Computed values

adsorbate-free Cu (111) facet, surface Cu atom (bonded to 9 Cu, and to N of the adsorbate; 0.2 Å above the adsorbate-free surface's top heavy atom) beside intact adsorbed (3-dimethylaminopropyl)dimethylindium, coverage 1.14 × 10¹⁴ cm⁻² by r²SCAN on r²SCAN+rVV10 geometries (remark: partly dissociated, with a bond stretched by over 18%; at best metastable, as a reacted form is lower) -> Bader charge of Cu (ground state) 0.16 e, Bader charge of Cu (with the core hole, counting its charge) 0.66 e